## Al$_2$Ti$_2$O$_7$ (C2/c, No. 15)
SevenNet-l3i5 (machine-learned potential) results
remark: doubtful: it relaxed to a cell whose proportions differ from the given one's by over 8%; without LO-TO splitting
highest Γ-point phonon frequency: 933 1/cm

## HfTiVTa2C5 (Pm), +2.4% biaxial strain in the (001) plane
DFT-PBEsol results
electronic DOS in a window of about ±0.4 eV centered on the Fermi energy: 0.332 states/eV per atom
strain energy: 21.10 meV per atom
mean biaxial stress (tension positive): 12.86 GPa

## TcCuF$_6$ (R-3, No. 148), (0001) biaxial strain, ε = -1.5%
DFT-PBEsol results
mean atomic volume: 12.1 Å³/atom

## NiP (nickel monophosphide) (Cmcm, No. 63)
DFT-PBEsol results
theoretical bandgap: 0.00 eV

## Ir$_3$Te$_4$ (R-3m, No. 166)
BLYP results
electronic DOS in a window of about ±0.2 eV centered on the Fermi energy: 0.952 states/eV per atom

## ordered Zr$_{0.5}$Ti$_{0.5}$O$_2$ (I4$_1$md, No. 109)
LDA+U results
directionally averaged hole effective mass (harmonic mean): 2.057 m0

## BaTiP$_2$ (R-3m, No. 166)
DFT (r2SCAN) results
electronic DOS in a window of about ±0.2 eV centered on the Fermi energy: 0.221 states/eV per atom
avg. Fermi velocity v$_F$: 4.868 10⁵ m/s

## PtPd$_2$Cu$_9$ (I4/mmm, No. 139), ordered I4/mmm structure with 56% unlike-atom pairs
DFT (r2SCAN) results
electronic DOS in a window of about ±0.4 eV centered on the Fermi energy: 0.356 states/eV per atom
energy relative to the P4/mmm ordering: -2.076 meV per atom

## Ag$_3$Cu$_3$Pt (Cmcm, No. 63)
LDA (VWN) results
electronic DOS in a window of about ±0.4 eV centered on the Fermi energy: 0.304 states/eV per atom

## Cs$_2$MoI$_3$Br$_3$ (P-3m1, No. 164), (0001) biaxial strain, ε = -1%
DFT-PBEsol results
electronic DOS in a window of about ±0.4 eV centered on the Fermi energy: 0.423 states/eV per atom
spin polarisation in the vicinity of the Fermi level: 88.86 %
maximum spin magnetic moment on a single atom: 1.676 μ_B
strain energy: 0.877 meV per atom
mean biaxial stress (tension positive): -0.375 GPa

## TiFe$_3$Tl$_2$ (P4/mmm, No. 123)
DFT (r2SCAN) results
remark: doubtful
electronic DOS in a window of about ±0.2 eV centered on the Fermi energy: 0.525 states/eV per atom
spin polarisation in the vicinity of the Fermi level: -32.75 %
maximum spin magnetic moment on a single atom: 3.088 μ_B

## V3B4 (Immm), +3% uniaxial strain along [001], other dimensions held
DFT-PBEsol results
electronic DOS in a window of about ±0.2 eV centered on the Fermi energy: 0.423 states/eV per atom
strain energy: 14.85 meV per atom
axial stress under uniaxial loading (tensile positive): 18.25 GPa